Simulation summary

Crystal & System & Theory & Remark & Harmonic frequency ω [cm⁻¹] & Harmonic band position after H → D exchange [cm⁻¹] \\
\hline
α-cristobalite SiO$_{2}$(101) with a single-silanol density of 4.9 nm⁻² & band of the Si-O stretch of OH bonded to Hf and Si (one mode per cell) at the reacting site after the step O-HfCl3* + H2S → O-HfCl2(SH)* + HCl (earlier: HfCl4 binds at O-H and loses Cl as HCl), supercell cross-section 1.6 nm² & r2SCAN+rVV10 & such values missed their lab check in r2SCAN+rVV10; the product may have lower forms & 824 & 799 \\